Calculated properties

Calculations on hydroxylated monoclinic HfO2(-111), with 2.3 terminal OH and 2.3 bridging OH per nm², after replacing 1.5 OH per nm² by Br (A = 1.31 nm² per surface cell) with r2SCAN+rVV10 yield a number of broken back bonds in the cell of 0.0.
With r2SCAN+rVV10, we obtain for a restructured bare (0001)-oriented beta-Si3N4 surface after exchanging 2.0 × 10¹⁴ N atoms/cm² for 3 F apiece (A = 1.50 nm² per surface cell) (remark: a rebuilt layer, which a real surface needn't reach) a number of broken back bonds in the cell of 3.